the reaction RhCl(CO)2* + B* → Rh(CO)2* + BCl* on Rh(111)
functional: rev-vdW-DF2
Rh-Cl distance in the transition state (breaking bond): 2.28 Å
Cl-B distance in the transition state (forming bond): 2.93 Å
magnitude of the transition state's imaginary frequency (rigid slab): 21 cm-1
net Bader charge on the adsorbate in the transition state: -0.05 e
zero-point correction to the forward barrier: 0.00 eV